Computed values

Q: What does HSE06 give for a (11-20) film of Sc4Pt2CuZn (about 9 Å thick ({110} on the underlying cubic axes), with Fe for the outermost Cu)?
A: The calculated band gap E<sub>g</sub> is 0.0 eV.

Q: What does HSE06 give for Sr<sub>2</sub>NbN<sub>3</sub> [C2/c]?
A: The calculated band gap E<sub>g</sub> is 3.4 eV.

Q: What does r2SCAN give for MgRuGa [I4mm]?
A: The calculated band gap E<sub>g</sub> is 0.0 eV.

Q: What does HSE06 give for the BaO<sub>6</sub>Br<sub>2</sub> (110) surface [C2/c] (12.3 Å film)?
A: The calculated band gap E<sub>g</sub> is 6.0 eV.

Task: estimate the HSE06 result for Mo<sub>4</sub>WAl [C2/m].
Answer: calculated band gap E<sub>g</sub> 0.0 eV

Task: estimate the rSCAN result for Cs₂SeTeS [Cc, No. 9].
Answer: calculated band gap E<sub>g</sub> 1.0 eV

Task: estimate the PBEsol result for the SrAg<sub>2</sub>Te<sub>2</sub> (10-11) surface [P-3m1] (3.5 Å film).
Answer: calculated band gap E<sub>g</sub> 0.9 eV

Q: What does PBEsol give for V6Cu3Ag [Amm2] (remark: doubtful: it relaxed to a cell whose proportions differ from the given one's by over 8%)?
A: The calculated band gap E<sub>g</sub> is 0.0 eV.

Q: What does r2SCAN0 give for BaSbAsP [Cm]?
A: The calculated band gap E<sub>g</sub> is 1.5 eV.

Task: estimate the LDA result for TiSnPtS<sub>6</sub> [Cm].
Answer: calculated band gap E<sub>g</sub> 0.8 eV

Q: What does HSE06 give for the Ti<sub>6</sub>N<sub>5</sub> (110) surface [C2/m] (8.5 Å film)?
A: The calculated band gap E<sub>g</sub> is 0.0 eV.

Experimentally, bulk V3Al (A15, Pm-3n) has a band gap of 0 eV (a metal, no gap).
Q: What does r2SCAN give for the V<sub>3</sub>Al (110) surface [Fm-3m] (6.4 Å film)?
A: The calculated band gap E<sub>g</sub> is 0.0 eV.

Task: estimate the HSE06 result for a (100) slab of IrCu (about 11 Å thick ({111} on the underlying cubic axes), with Al for the outermost Cu).
Answer: calculated band gap E<sub>g</sub> 0.0 eV

Q: What does GAM give for the V<sub>3</sub>W<sub>3</sub>Cr<sub>2</sub> (010) surface [Immm] (10.7 Å film)?
A: The calculated band gap E<sub>g</sub> is 0.0 eV.

Task: estimate the HSEsol result for the Ca<sub>2</sub>AgCu<sub>2</sub> (010) surface [C2/c] (5.6 Å film).
Answer: calculated band gap E<sub>g</sub> 0.0 eV

Task: estimate the WC result for the (110) surface of Sc3PdNi2 [P4/mmm] (4.5 Å film).
Answer: calculated band gap E<sub>g</sub> 0.0 eV

Q: What does PBEsol+DMFT give for a (110) film of Mg2Sc2MnS6 (about 10 Å thick (on the ordered crystal's own axes))?
A: The calculated band gap E<sub>g</sub> is 1.6 eV.

Task: estimate the HSE06 result for RbLi₂F₃ [Immm, No. 71].
Answer: calculated band gap E<sub>g</sub> 9.3 eV

Q: What does vdW-DF-cx give for ordered Zr<sub>1.5</sub>Ti<sub>1.5</sub>Sn [Pm]?
A: The calculated band gap E<sub>g</sub> is 0.0 eV.

Q: What does HSE12 give for the NaO<sub>2</sub>Cl (100) surface [C2/c] (11.6 Å film)?
A: The calculated band gap E<sub>g</sub> is 5.2 eV.

Q: What does HSE12s give for a (001) slab of lutetium orthovanadate (LuVO<sub>4</sub>) (about 8 Å thick (on the ordered crystal's own axes))?
A: The calculated band gap E<sub>g</sub> is 4.3 eV.

Q: What does vdW-DF2 give for ordered Al<sub>0.5</sub>In<sub>0.5</sub>Se [Cm]?
A: The calculated band gap E<sub>g</sub> is 0.6 eV.

Task: estimate the HSE06 result for Mg2RhCoSb2 [Ibam].
Answer: calculated band gap E<sub>g</sub> 0.0 eV

Q: What does HSE06 give for the WTi<sub>3</sub>C<sub>4</sub> (100) surface [I4/mmm] (8.6 Å film)?
A: The calculated band gap E<sub>g</sub> is 0.0 eV.